Computed values

Crystal  System  Theory  Remark  Stretched W-O bond length in the TS geometry (bond breaking) [Å]  q_ads(TS), net Bader charge [e]  ZPE(TS) − ZPE(reactant state) [eV]
surface reaction WOF(a) → WF(a) + O(a) on the Si termination of tetragonal WSi2(112) in the presence of 9.6 preadsorbed O atoms per nm²  1.24 nm² cell  rev-vdW-DF2  the layer has a lower arrangement that the search missed; the barrier may be too high, as the path starts above the reactants' lowest state; the saddle has no imaginary mode on a rigid slab; the surface itself rearranges; the layer rearranges into a higher form than its reference, and a lower one may exist; the search may have missed a lower arrangement of the layer; may include a further rebuilding of the surface; the barrier may be too low, as DFT didn't follow the whole path  2.12  -0.91  -0.02